Calculated properties

Formula; Symmetry; Case; Functional; Result
V2HfTa2C5; Imm2; (010) surface, 8.8 Å film; GGA-PBE; work function 3.79 eV
chalcopyrite-type ZGP; -; -; LDA; highest zone-centre vibration of the computed cell 393.3 cm⁻¹